Calculated properties

Within r²SCAN+rVV10, the etch step (*Ge)(*GeH)2Ge• + CF4(g) → (*Ge)(*GeH)2GeF + CF3(g) (the dangling bond taking F from CF4) on Ge(110):H (1 H per top Ge) (computational cell spanning 1.36 nm² in the surface plane) is found to have a newly formed Ge–F bond distance in the product state of 1.78 Å.